{"formula": "stepped silicon (001)-(2×1) surface, rebonded SB edge structure, all other surface sites capped by H", "case": "reaction GeH4(g) → GeH3* + H* (dissociative adsorption) at the two atoms of the upper terrace's last dimer (bare Si and bare Si), periodic surface cell, 4.73 nm²", "xc": "transition-state theory on r2SCAN+rVV10", "remark": "this method missed its lab check on barriers", "log10 of the rate of crossing the barrier in s⁻¹ (from the gas at 1 Torr, per free site, 400 °C)": 2.0, "log10 of the rate of crossing the barrier in s⁻¹ (from the gas at 1 Torr, per free site, 600 °C)": 2.2, "log10 of the rate of crossing the barrier in s⁻¹ (from the gas at 1 Torr, per free site, 800 °C)": 2.4, "log10 of the rate of crossing the barrier in s⁻¹ (from the gas at 1 Torr, per free site, 1000 °C)": 2.6, "log10 of the rate constant of crossing the barrier in s⁻¹ (from the adsorbed state, 400 °C)": 10.3}
{"formula": "SiO₂(101) surface (α-cristobalite) bearing 4.9 OH/nm² as single silanols", "case": "reaction O-AlCl2* + H2O → O-AlCl(OH)* + HCl (co-reactant's ligand exchange; following O-H* + AlCl3 → O-AlCl2* + HCl; the grafted Al is bonded to one O and one OH of the surface), periodic surface cell, 1.63 nm²", "xc": "transition-state theory on RPBE//r2SCAN+rVV10", "remark": "r2SCAN+rVV10 missed its lab check on barriers; a higher saddle may lie on the way; the products lie above the transition state", "log10 of the rate of crossing the barrier in s⁻¹ (from the gas at 1 Torr, per free site, 200 °C)": -5.8, "log10 of the rate of crossing the barrier in s⁻¹ (from the gas at 1 Torr, per free site, 300 °C)": -4.5, "log10 of the rate of crossing the barrier in s⁻¹ (from the gas at 1 Torr, per free site, 400 °C)": -3.6, "log10 of the rate constant of crossing the barrier in s⁻¹ (from the adsorbed state, 100 °C)": -4.5, "log10 of the rate constant of crossing the barrier in s⁻¹ (from the adsorbed state, 200 °C)": -0.9, "log10 of the rate constant of crossing the barrier in s⁻¹ (from the adsorbed state, 300 °C)": 1.5}